ZnIn2SnSb4 (I-42m), electrons / HSE06 + SOC / Seebeck coefficient (1e+18 cm⁻³ doping, 900 K): -171 uV/K / Seebeck coefficient (1e+19 cm⁻³ doping, 900 K): -222 uV/K / Seebeck coefficient (1e+20 cm⁻³ doping, 900 K): -146 uV/K
Ag2ZnSiS4 (Pc), electrons / HSE06 + SOC / Seebeck coefficient (1e+18 cm⁻³ doping, 900 K): -451 uV/K / Seebeck coefficient (1e+19 cm⁻³ doping, 900 K): -258 uV/K / Seebeck coefficient (1e+20 cm⁻³ doping, 900 K): -97 uV/K
ZnSO4·H2O (C2/c), electrons / HSE06 + SOC / Seebeck coefficient (1e+18 cm⁻³ doping, 900 K): -546 uV/K / Seebeck coefficient (1e+19 cm⁻³ doping, 900 K): -350 uV/K / Seebeck coefficient (1e+20 cm⁻³ doping, 900 K): -166 uV/K
ordered In0.5Al0.5N (Pmc2_1), CB electrons / HSE06 + SOC / Seebeck coefficient (1e+18 cm⁻³ doping, 900 K): -445 uV/K / Seebeck coefficient (1e+19 cm⁻³ doping, 900 K): -252 uV/K / Seebeck coefficient (1e+20 cm⁻³ doping, 900 K): -95 uV/K
In2AlP3 (I-4m2), holes / HSE06 + SOC / Seebeck coefficient (1e+18 cm⁻³ doping, 900 K): 668 uV/K / Seebeck coefficient (1e+19 cm⁻³ doping, 900 K): 471 uV/K / Seebeck coefficient (1e+20 cm⁻³ doping, 900 K): 281 uV/K / Seebeck coefficient (1e+21 cm⁻³ doping, 900 K): 125 uV/K
HfZr2Se6 (P-3m1), holes / HSE06 + SOC / Seebeck coefficient (1e+18 cm⁻³ doping, 900 K): 258 uV/K / Seebeck coefficient (1e+19 cm⁻³ doping, 900 K): 420 uV/K / Seebeck coefficient (1e+20 cm⁻³ doping, 900 K): 240 uV/K / Seebeck coefficient (1e+21 cm⁻³ doping, 900 K): 79 uV/K
HoBi2O4Cl (P4/mmm), CB electrons / r²SCAN + SOC / Seebeck coefficient (1e+18 cm⁻³ doping, 900 K): -493 uV/K / Seebeck coefficient (1e+19 cm⁻³ doping, 900 K): -298 uV/K / Seebeck coefficient (1e+20 cm⁻³ doping, 900 K): -126 uV/K
GaAlAsP (R3m), holes / HSE06 + SOC / Seebeck coefficient (1e+18 cm⁻³ doping, 900 K): 670 uV/K / Seebeck coefficient (1e+19 cm⁻³ doping, 900 K): 473 uV/K / Seebeck coefficient (1e+20 cm⁻³ doping, 900 K): 283 uV/K / Seebeck coefficient (1e+21 cm⁻³ doping, 900 K): 125 uV/K
Sr2CrO5 (C2/m), holes / r²SCAN + SOC (remark: The undoped crystal's own electrons and holes change the coefficient by 10 μV/K or more up to 10¹⁹ per cm³ at 900 K, and the second set's often at heavier doping and lower temperature too. Those values hang on the gap, and on giving electrons and holes the same relaxation time. r2SCAN usually makes a gap too narrow. HSE06 gives these bands a gap of 2.13 eV) / Seebeck coefficient (1e+18 cm⁻³ doping, 900 K): 552 uV/K / Seebeck coefficient (1e+19 cm⁻³ doping, 900 K): 555 uV/K / Seebeck coefficient (1e+20 cm⁻³ doping, 900 K): 371 uV/K / Seebeck coefficient (1e+21 cm⁻³ doping, 900 K): 166 uV/K
Ca2YBiO6 (R3), electrons / HSE06 + SOC / Seebeck coefficient (1e+18 cm⁻³ doping, 900 K): -679 uV/K / Seebeck coefficient (1e+19 cm⁻³ doping, 900 K): -482 uV/K / Seebeck coefficient (1e+20 cm⁻³ doping, 900 K): -295 uV/K / Seebeck coefficient (1e+21 cm⁻³ doping, 900 K): -142 uV/K
VO(AsO4) (Pnma), holes / HSE06 + SOC / Seebeck coefficient (1e+18 cm⁻³ doping, 900 K): 812 uV/K / Seebeck coefficient (1e+19 cm⁻³ doping, 900 K): 613 uV/K / Seebeck coefficient (1e+20 cm⁻³ doping, 900 K): 415 uV/K / Seebeck coefficient (1e+21 cm⁻³ doping, 900 K): 216 uV/K
cubic BaPtAs, CB electrons / r²SCAN + SOC (remark: The undoped crystal's own electrons and holes change the coefficient by 10 μV/K or more up to 10²¹ per cm³ at 300 K, up to 10²¹ at 600 K and up to 10²¹ at 900 K, and the second set's often at heavier doping and lower temperature too. Those values, of which some even have their sign reversed, hang on the overlap, and on giving electrons and holes the same relaxation time. r2SCAN can close a real gap. HSE06 gives these bands no gap) / Seebeck coefficient (1e+18 cm⁻³ doping, 900 K): -8 uV/K / Seebeck coefficient (1e+19 cm⁻³ doping, 900 K): -8 uV/K / Seebeck coefficient (1e+20 cm⁻³ doping, 900 K): -10 uV/K / Seebeck coefficient (1e+21 cm⁻³ doping, 900 K): -33 uV/K